First-principles data

Sc₃RuZn₈ (R3m) | r²SCAN | permittivity at 633 nm (ε1) -0.02 | permittivity at 633 nm (ε2) 21
K₂BeTe₂ (Ibam) | r2SCAN with spin–orbit coupling | r2SCAN gap with the coupling 2.76 eV
LuAgSi (P6̄2m) | r²SCAN | absorption of a small sphere in water (400 to 700 nm) 11 μm²/μm³ | absorption of a small sphere in water (700 to 1350 nm) 3.9 μm²/μm³
BaIn₂Se₄ (Cccm) | r2SCAN+rVV10 | elastic constant (C44) 15.1 GPa | elastic constant (C55) 12.4 GPa | elastic constant (C66) 18.5 GPa
Hf₂MnRu (P4/mmm) | r²SCAN | field gradient Vzz (Hf) -0.92 ×10²¹ V/m² | field gradient's asymmetry (Hf) 0.00 | quadrupole coupling size (Hf) 75.3 MHz | highest NQR line (Hf) 16.1 MHz | field gradient Vzz (Mn) -0.20 ×10²¹ V/m² | field gradient's asymmetry (Mn) 0.00
HgCrSeO6 (C2) | r²SCAN | electrons per atom (filled shells, O 2p) 4.8 | band centre from the valence band top (filled shells, O 2p) -3.55 eV
Y₅Al₂Sb₂ (Cmce) | r2SCAN+rVV10 | net moment 0.10 μB per atom
RbLaMgBr6 (P-31c) | r2SCAN+rVV10 | distance to the next valence band 0.00 eV
RaCaSn (Pnma) | r²SCAN | field gradient Vzz (Ra) 16.4 ×10²¹ V/m² | field gradient's asymmetry (Ra) 0.33 | field gradient Vzz (Ca) -0.34 ×10²¹ V/m² | field gradient's asymmetry (Ca) 0.63 | quadrupole coupling size (Ca) 0.334 MHz | highest NQR line (Ca) 0.069 MHz
Fe₃GeC (Cmcm) | r²SCAN | resistivity times mean free path along worst axis 87.5 ×10⁻¹⁶ Ω m²
Ca₆Au₅Bi (Cmmm) | r²SCAN | states at Fermi level with spin-orbit coupling 0.38 per eV per atom
AgBi2F8 (C2/m) | r²SCAN | electron density of states mass 20 m_e | effective density of conduction states at 300 K 2.3e+21 per cm³ | distance to the next conduction band of its spin 3.67 eV | hole mass 3.9 m_e | hole density of states mass 7.3 m_e | effective density of valence states at 300 K 5e+20 per cm³
Sr₂Rh₃Ga (R3̄m) | r²SCAN | absorption of a small sphere in water (400 to 700 nm) 21 μm²/μm³ | absorption of a small sphere in water (700 to 1350 nm) 5.5 μm²/μm³
Mn₄Ni₁₅Sb (P4/mmm) | r²SCAN | theoretical band gap with spin-orbit coupling 0.00 eV
Ag₂AsSe₅ (P1) | r2SCAN+rVV10 | mean Bader basin volume (Ag) 22.0 Å³ | mean Bader basin volume (As) 24.9 Å³ | mean Bader basin volume (Se) 29.6 Å³
Rb₂BeF₄ (Pnma) | r²SCAN | bulk over shear modulus 1.92 | longitudinal sound speed 3.84 km/s | transverse sound speed 2.13 km/s | mean sound speed 2.37 km/s | Debye temperature 278 K | minimum lattice thermal conductivity 0.70 W/(m K)
CaHfF₆ (Cmme) | HSE06 | theoretical band gap 9.53 eV
LaY₂Mg₃Ir₂Pt (Amm2) | r²SCAN (remark: metallic, and in good metals electrons carry most of the heat) | bulk over shear modulus 2.63 | longitudinal sound speed 4.04 km/s | transverse sound speed 2.03 km/s | mean sound speed 2.28 km/s | Debye temperature 245 K | minimum lattice thermal conductivity 0.59 W/(m K)
MnFe₂Ru (I4/mmm) | r²SCAN (remark: metallic, and in good metals electrons carry most of the heat) | bulk over shear modulus 2.24 | longitudinal sound speed 5.35 km/s | transverse sound speed 2.83 km/s | mean sound speed 3.17 km/s | Debye temperature 403 K | minimum lattice thermal conductivity 1.1 W/(m K)
K₃DyBi₂Se₆ (C2/m) | r2SCAN+rVV10 | volume 29.4 Å³ per atom
La6Mg5Sn (Cmmm) | r²SCAN | unscreened plasma energy of free electrons 2.22 eV | least unscreened plasma energy over polarisations 1.97 eV | lowest plasmon 10.87 eV | plasmonic quality −ε1/ε2 at 633 nm 0.29 | sunlight absorbed by an opaque piece 41 % | daylight through a 10 nm film 26 %
Cu2CdGeSe4 (Pc) | r²SCAN | field gradient Vzz (Cd) -2.03 ×10²¹ V/m² | field gradient's asymmetry (Cd) 0.68 | field gradient Vzz (Ge) -0.77 ×10²¹ V/m² | field gradient's asymmetry (Ge) 0.68 | quadrupole coupling size (Ge) 3.65 MHz | highest NQR line (Ge) 0.585 MHz
Tb5Ge3C (P63/mcm) | r²SCAN | field gradient Vzz (Ge) 9.95 ×10²¹ V/m² | field gradient's asymmetry (Ge) 0.19 | quadrupole coupling size (Ge) 47.1 MHz | highest NQR line (Ge) 7.83 MHz | field gradient Vzz (C) -1.20 ×10²¹ V/m² | field gradient's asymmetry (C) 0.00
K₃SeBrF₆ (P4/mbm) | r²SCAN | nearest neighbours (Se–F) 1.94 Å | nearest neighbours (K–F) 2.86 Å | nearest neighbours (K–Br) 3.06 Å
HfZrTiNi₃PdAs₄ (Pm) | r²SCAN | field gradient Vzz (Hf) -8.70 ×10²¹ V/m² | field gradient's asymmetry (Hf) 0.01 | quadrupole coupling size (Hf) 709 MHz | highest NQR line (Hf) 152 MHz | field gradient Vzz (Zr) -4.24 ×10²¹ V/m² | field gradient's asymmetry (Zr) 0.24
FePd2Pt2 (I4/mmm) | r²SCAN | electrons per atom (filled shells, Fe 3d) 6.4 | band centre from the Fermi level (filled shells, Fe 3d) -3.54 eV | electrons per atom (filled shells, Pd 4d) 9.3 | band centre from the Fermi level (filled shells, Pd 4d) -2.46 eV | electrons per atom (filled shells, Pt 5d) 9.0 | band centre from the Fermi level (filled shells, Pt 5d) -3.42 eV
Li₂CaBr₄ (C2/m) | r2SCAN+rVV10 shifted to the HSE06 gap | refractive index at 589 nm (at 26° from c) 1.75 | refractive index at 589 nm (at 11° from a) 1.76 | refractive index at 589 nm (along b) 1.77
K₄Os₂OCl₁₀ (I4/mmm) | r2SCAN+rVV10 | electrons per atom (filled shells, Cl 3p) 5.5 | band centre from the valence band top (filled shells, Cl 3p) -3.05 eV
BaTiPoO₆ (P3̄1c) | r²SCAN | hole mass (in the ab plane) 6.2 m_e | hole mass (along c) 5.0 m_e
CaPt₄P₆ (C2/c) | r²SCAN | mean Bader basin volume (Ca) 12.9 Å³ | mean Bader basin volume (Pt) 20.6 Å³ | mean Bader basin volume (P) 15.4 Å³
Pa(SO₄)₂F (P3̄m1) | r²SCAN | theoretical least direct gap with spin-orbit coupling 2.14 eV
Y₃RhPd₂Sn₃ (P6̄2m) | r²SCAN | plasma frequency 3.14 eV | rms Fermi velocity 4.56 ×10⁵ m/s | resistivity times mean free path 23.5 ×10⁻¹⁶ Ω m² | lowest plasma frequency 2.12 eV | highest plasma frequency 4.53 eV | resistivity times mean free path along best axis 11.9 ×10⁻¹⁶ Ω m²